Simulation summary

Formula	Symmetry	Method	Remark	Result
rhombohedral Na3GdCl6	#148	r2SCAN+rVV10	-	calculated density 2.78 g/cm³; energy above the convex hull of competing phases 29 meV atom⁻¹; cohesive energy per atom 3.89 eV atom⁻¹
ZnFe3O6	R3	r2SCAN+U	the magnetic order is undecided	maximum on-site magnetic moment 3.91 μB; J_s 0.12 T; min(E_non-FM) − E_FM -157 meV per magnetic atom